According to N12, Y2ZrP3 in #139 (ε_biax = +0.5% in the (001) plane) has a volume of 19.9 Å3/atom.
According to HISS, WS3 in #74 has a N(E) within ~0.4 eV of EF of 0.408 states/eV per atom and a largest normal-mode wavenumber at the simulation cell's Brillouin-zone center of 511.4 cm⁻¹.
At the PBEsol level, BaMgBiBr in R-3m (remark: doubtful) shows an εs of 13.6.
According to r²SCAN, Li5PS in #123 (uniaxial strain ε = -0.8% along [001]) has a lowest zone-center optical phonon frequency (negative if imaginary) of 159.8 cm⁻¹, a mean clamped-ion dielectric constant of 5.195, a directionally averaged long-wavelength refractive index of 2.279 and a birefringence (ne − no) of -0.024.
According to PBEsol, ScNbC2 in #166 has a volume of 11.5 Å3/atom.
According to HSE06, HgCd4S2Se3 in #160 has a theoretical electronic band gap of 1.16 eV.
At the SOGGA level, NaCa2PO in #123 shows an electron band mass of 0.23 m_0.
At the PET-OMAD-S (machine-learned potential) level, Cs2AgGaCl6 in #225 shows a volume of 26.1 Å3/atom.
At the PET-OMAD-S (machine-learned potential) level, SnHfO3 in R3m (-1.5% biaxial strain in the (0001) plane) shows a volume of 13.9 Å3/atom.
According to PBEsol, GaAl4P5 in #82 has a bulk modulus K of 87 GPa.
At the PBEsol level, MnCN2 in #187 shows a bulk modulus K of 100 GPa.
At the HSE06 level, Al7P5Sb2 in #160 shows an electron band mass of 0.33 m_0.